First-principles data

Ra3Mg2As4 (radium magnesium arsenide) (C2/m) | r2SCAN+rVV10 | Drude plasma frequency: 0.48 eV | r.m.s. Fermi speed: 2.44 ×10⁵ m/s | ρλ: 552 ×10⁻¹⁶ Ω m² | lowest Drude plasma frequency: 0.18 eV | ωp,max: 0.59 eV | product of bulk resistivity and mean free path (ρ0λ) along the optimal axis: 390 ×10⁻¹⁶ Ω m²
LaHfPt (P4/nmm) | r2SCAN | Drude plasma frequency: 4.19 eV | r.m.s. Fermi speed: 4.81 ×10⁵ m/s | ρλ: 14.0 ×10⁻¹⁶ Ω m² | lowest Drude plasma frequency: 3.83 eV | ωp,max: 4.82 eV | product of bulk resistivity and mean free path (ρ0λ) along the optimal axis: 11.0 ×10⁻¹⁶ Ω m²
Sc-Zn-Ga compound Sc2Zn3Ga (Fmmm) | r2SCAN | Drude plasma frequency: 4.22 eV | r.m.s. Fermi speed: 4.82 ×10⁵ m/s | ρλ: 14.2 ×10⁻¹⁶ Ω m² | lowest Drude plasma frequency: 3.80 eV | ωp,max: 4.72 eV | product of bulk resistivity and mean free path (ρ0λ) along the optimal axis: 11.4 ×10⁻¹⁶ Ω m²
Sr-Fe-Al compound SrFeAl3 (Pm-3m) | r2SCAN | Drude plasma frequency: 1.95 eV | r.m.s. Fermi speed: 3.90 ×10⁵ m/s | ρλ: 53.2 ×10⁻¹⁶ Ω m² | transport spin polarisation: 38 %
Mg-Ru-Pt compound Mg2RuPt9 (P4/mmm) | r2SCAN | Drude plasma frequency: 3.48 eV | r.m.s. Fermi speed: 3.15 ×10⁵ m/s | ρλ: 14.1 ×10⁻¹⁶ Ω m² | lowest Drude plasma frequency: 2.17 eV | ωp,max: 3.97 eV | product of bulk resistivity and mean free path (ρ0λ) along the optimal axis: 10.9 ×10⁻¹⁶ Ω m²
Ca-Cu-Zn compound CaCu3Zn2 (Cmcm) | r2SCAN | Drude plasma frequency: 4.99 eV | r.m.s. Fermi speed: 6.25 ×10⁵ m/s | ρλ: 13.4 ×10⁻¹⁶ Ω m² | lowest Drude plasma frequency: 3.73 eV | ωp,max: 5.55 eV | product of bulk resistivity and mean free path (ρ0λ) along the optimal axis: 11.0 ×10⁻¹⁶ Ω m²
Sr4GeSb (C2/c) | r2SCAN | Drude plasma frequency: 1.78 eV | r.m.s. Fermi speed: 4.45 ×10⁵ m/s | ρλ: 81.1 ×10⁻¹⁶ Ω m² | lowest Drude plasma frequency: 0.39 eV | ωp,max: 3.01 eV | product of bulk resistivity and mean free path (ρ0λ) along the optimal axis: 30.0 ×10⁻¹⁶ Ω m²
Ca2PtGe2 (calcium platinum germanide) (C2/m) | r2SCAN | Drude plasma frequency: 3.38 eV | r.m.s. Fermi speed: 5.41 ×10⁵ m/s | ρλ: 24.8 ×10⁻¹⁶ Ω m² | lowest Drude plasma frequency: 1.94 eV | ωp,max: 4.59 eV | product of bulk resistivity and mean free path (ρ0λ) along the optimal axis: 14.0 ×10⁻¹⁶ Ω m²